DFT results

We ran DFT (PBEsol) on TaMnPd6 (P4/mmm) and found that its orbital moment of the most magnetic element is 0.018 μB, its Poisson's ratio (Hill average) is 0.302, its longitudinal speed of sound in a polycrystal is 5.136 km/s, its transverse speed of sound in a polycrystal is 2.736 km/s and its elastic Debye temperature is 371.7 K.

We ran PET-OMat-S (machine-learned potential) on trigonal PbMgZnSe3 (P3m1) (remark: without LO-TO splitting) and found that its highest zone-center phonon frequency is 285 cm-1.

When YGa (Cmcm) (+1% uniaxial strain along [100]) is calculated with HSE12s, the calculated band gap is 0.0 eV.

We ran OFR2 on tetragonal ordered Sn0.5Si0.5O2 (P4_122) (remark: doubtful) and found that its hole mass (harmonic mean over directions) is 3.031 m_e.

When rhombohedral SrReF6 (R-3m) is calculated with DFT (PBEsol), the net magnetic moment is 0.4 μB/atom.

We ran DFT-LDA on C2H8N6NiS2 (P21/c) (at 1 GPa) (remark: doubtful) and found that its hole mass (harmonic mean over directions) is 5.432 m_e.

We ran vdW-DF-C09 on CrMn2Co (Fm-3m) (remark: doubtful: it includes the strain energy of another functional's geometry) and found that its formation energy is 0.1 eV/atom.

We ran DFT (r2SCAN) on LiYbSi (P-6m2) (remark: 4f levels left out) and found that its calculated band gap is 0.0 eV.